First-principles data

GaTeI [P21/c] was studied in r²SCAN+rVV10, where its mean atoms-in-molecules (AIM) charge on Ga equals 0.78 e, its mean atoms-in-molecules (AIM) charge on Te equals -0.36 e and its mean atoms-in-molecules (AIM) charge on I equals -0.42 e.
Within r2SCAN, RhLa3O6 [R-3] is found to have an O 2p electron count per atom (filled states) of 4.8 and a band center ε_2p − E_VBM of occupied O states of -3.19 eV.